First-principles data

orthorhombic W3GeSi5(100) slab (Fmm2), 4.6 Å thin film by PBEsol => surface energy 2.36 J/m²
tetragonal TlCsClI(110) slab (P4mm), 14.1 Å thin film by PET-MAD-S 1.6 (machine-learned potential) => surface energy 0.10 J/m²